DFT-PBEsol run on Q³ α-cristobalite SiO2(101) surface (4.9 SiOH nm⁻²), band of the O-C stretch of CH3 bonded to O (2 modes per cell) at the reacting site after the step O-H* + SiPh(OMe)3 → O-SiPh(OMe)2* + MeOH, simulation cell of 1.6 nm² (remark: such values missed their lab check in r2SCAN+rVV10; another conformer than in r2SCAN+rVV10; the product may have lower forms) finished: intensity-weighted mean harmonic frequency = 1081 1/cm